DFT results

crystal & symmetry & case & theory & remark & result \\
\hline
ordered Ac$_{2}$Si$_{0.5}$Ge$_{0.5}$I$_{2}$ & P2/m, #10 & ε$_{biax}$ = +1.2% in the (001) plane & rev-vdW-DF2 & - & E$_{strain}$ 2.080 meV/atom; average of the two in-plane principal stresses (tension taken as positive) 0.692 GPa \\
HfTi$_{2}$Zn$_{2}$Al$_{2}$ & C2/m, #12 & ε$_{biax}$ = +2.25% in the (001) plane & PET-MAD-S 1.6 (machine-learned potential) & - & E$_{strain}$ 10.02 meV/atom; average of the two in-plane principal stresses (tension taken as positive) 4.352 GPa \\
Be2HgZn2Se5 & R3m & +1.5% uniaxial strain along [11-20], other dimensions held & PET-OMat-S (machine-learned potential) & - & E$_{strain}$ 1.405 meV/atom; stress along the uniaxial loading direction (positive for tension) 1.331 GPa \\
GeSi5 & P2/c & +2% biaxial strain in the (001) plane & Tersoff (force field) & - & E$_{strain}$ 7.154 meV/atom; average of the two in-plane principal stresses (tension taken as positive) 2.756 GPa \\
delafossite cuprous aluminate & R-3m, #166 & under uniaxial strain of -1% in the [0001] direction & PET-MAD-S 1.6 (machine-learned potential) & - & E$_{strain}$ 1.767 meV/atom; stress along the uniaxial loading direction (positive for tension) -5.681 GPa \\
Ba2ZrS2Te2 & I4/mmm & +3% uniaxial strain along [001], other dimensions held & SevenNet-0 (machine-learned potential) & - & E$_{strain}$ 3.635 meV/atom; stress along the uniaxial loading direction (positive for tension) 1.089 GPa \\
Nb$_{2}$Mo$_{5}$ & C2/m, #12 & (001)-plane biaxial strain: +3%, cell clamped out of plane & PET-OMAD-S (machine-learned potential) & - & E$_{strain}$ 43.59 meV/atom; average of the two in-plane principal stresses (tension taken as positive) 13.82 GPa \\
Cu$_{2}$GaFeO$_{4}$ & P-6m2, #187 & applied [1-100]–[0001] shear of +0.75% & SevenNet-0 (machine-learned potential) & - & E$_{strain}$ 0.038 meV/atom; tangential stress 0.140 GPa \\
Ni$_{5}$CuGa$_{4}$ & P4/mmm, #123 & (001)-plane biaxial strain: -2.4%, cell clamped out of plane & SOGGA & doubtful & E$_{strain}$ 16.74 meV/atom \\
Ag$_{2}$InSeS$_{2}$ & Cc, #9 & (001)-plane biaxial strain: +3%, cell clamped out of plane & r²SCAN & - & E$_{strain}$ 16.42 meV/atom; average of the two in-plane principal stresses (tension taken as positive) 3.336 GPa \\
MgIrSn2 & Cmcm & -3% uniaxial strain along [001] & PET-OMat-S (machine-learned potential) & - & E$_{strain}$ 5.548 meV/atom; stress along the uniaxial loading direction (positive for tension) -2.767 GPa \\
HgCdSeTe & P3m1 & +1.2% uniaxial strain along [1-100] & SOGGA & - & E$_{strain}$ 0.389 meV/atom; stress along the uniaxial loading direction (positive for tension) 0.419 GPa \\
In$_{2}$Al$_{2}$BP$_{5}$ & Cm, #8 & ε$_{biax}$ = -1.2% in the (010) plane & GGA-PBEsol & - & E$_{strain}$ 3.382 meV/atom; average of the two in-plane principal stresses (tension taken as positive) -2.206 GPa \\
Pt$_{6}$AgAu & P4/mmm, #123 & (001)-plane biaxial strain: +3%, cell clamped out of plane & EAM (force field) & - & E$_{strain}$ 39.04 meV/atom; average of the two in-plane principal stresses (tension taken as positive) 12.07 GPa \\
CSi$_{5}$ & C222, #21 & (010)-plane biaxial strain: +4.5%, cell clamped out of plane & r²SCAN & - & E$_{strain}$ 54.29 meV/atom; average of the two in-plane principal stresses (tension taken as positive) 10.79 GPa \\
In$_{2}$Al$_{6}$As$_{6}$BiSb & Cm, #8 & applied [100]–[010] shear of +3% & MACE-MPA-0+D3(BJ) (machine-learned potential) & - & E$_{strain}$ 1.562 meV/atom; tangential stress 0.647 GPa \\
Co2C & Pnnm & -2.25% uniaxial strain along [100] & PET-OMAD-S (machine-learned potential) & - & E$_{strain}$ 2.619 meV/atom; stress along the uniaxial loading direction (positive for tension) -4.213 GPa \\
ordered W$_{0.75}$Mo$_{0.25}$O$_{3}$ & I4mm, #107 & ε$_{biax}$ = -1% in the (110) plane & GGA-PBEsol & - & E$_{strain}$ 2.405 meV/atom; average of the two in-plane principal stresses (tension taken as positive) -2.545 GPa \\
PbGe$_{3}$SSe$_{3}$ & Cm, #8 & under uniaxial strain of -1.5% in the [010] direction & r²SCAN & - & E$_{strain}$ 0.871 meV/atom; stress along the uniaxial loading direction (positive for tension) -0.725 GPa \\
TiCrP & P-62m & +1.6% biaxial strain in the (0001) plane & PET-OMat-S (machine-learned potential) & - & E$_{strain}$ 9.166 meV/atom; average of the two in-plane principal stresses (tension taken as positive) 7.016 GPa \\
Mn2FePtNi8 & Cm & +0.8% biaxial strain in the (100) plane & PET-OMat-S (machine-learned potential) & - & E$_{strain}$ 1.575 meV/atom; average of the two in-plane principal stresses (tension taken as positive) 2.679 GPa \\
Cs2RbAsF6 & Fm-3m & -1.2% biaxial strain in the (110) plane & MACE-MPA-0 (machine-learned potential) & - & E$_{strain}$ 0.997 meV/atom; average of the two in-plane principal stresses (tension taken as positive) -0.614 GPa \\
Cu$_{3}$CS$_{4}$ & I-42m, #121 & under uniaxial strain of -0.5% in the [001] direction & HISS & - & E$_{strain}$ 0.068 meV/atom; stress along the uniaxial loading direction (positive for tension) -0.379 GPa \\
ordered Hf$_{0.5}$Ti$_{0.5}$SnS$_{4}$ & C2/m, #12 & ε$_{biax}$ = +2.4% in the (001) plane & r²SCAN & - & E$_{strain}$ 7.913 meV/atom; average of the two in-plane principal stresses (tension taken as positive) 2.333 GPa \\
Sr3Cu2Fe2O5S2 & I4/mmm & +1% biaxial strain in the (001) plane & SevenNet-l3i5 (machine-learned potential) & - & E$_{strain}$ 1.701 meV/atom; average of the two in-plane principal stresses (tension taken as positive) 1.815 GPa \\
NbGeC$_{2}$ & P3m1, #156 & (0001)-plane biaxial strain: +2%, cell clamped out of plane & MACE-MPA-0 (machine-learned potential) & - & E$_{strain}$ 11.10 meV/atom; average of the two in-plane principal stresses (tension taken as positive) 6.343 GPa \\
In5AlAs4Sb2 & Pmm2 & +5.4% shear strain between [010] and [100] & TM & - & E$_{strain}$ 4.185 meV/atom; tangential stress 0.847 GPa \\
Mg14Si5O24 & Pbam & +1% biaxial strain in the (001) plane & AM05 & - & E$_{strain}$ 1.954 meV/atom; average of the two in-plane principal stresses (tension taken as positive) 3.091 GPa \\
C15 uranium dialuminide & - & under uniaxial strain of +1% in the [001] direction & r²SCAN & doubtful & E$_{strain}$ 0.963 meV/atom; stress along the uniaxial loading direction (positive for tension) 1.674 GPa \\
Pd$_{3}$Bi$_{2}$Se$_{2}$ & C2/m, #12 & under uniaxial strain of -1.5% in the [001] direction & PET-MAD-S 1.6 (machine-learned potential) & - & E$_{strain}$ 0.513 meV/atom; stress along the uniaxial loading direction (positive for tension) -0.523 GPa \\
ordered Cs$_{2}$KSb$_{0.5}$P$_{0.5}$ & P-6m2, #187 & under uniaxial strain of +2% in the [0001] direction & SCAN & - & E$_{strain}$ 1.038 meV/atom; stress along the uniaxial loading direction (positive for tension) 0.344 GPa \\
ditungsten boride (W$_{2}$B) & I4/mcm, #140 & under uniaxial strain of -0.75% in the [001] direction & MACE-MPA-0 (machine-learned potential) & - & E$_{strain}$ 0.729 meV/atom; stress along the uniaxial loading direction (positive for tension) -2.542 GPa \\